Cu2PbO3 [Cmmm, No. 65] by DFT (PBEsol) (remark: without LO-TO splitting) -> highest zone-center phonon frequency 582 cm-1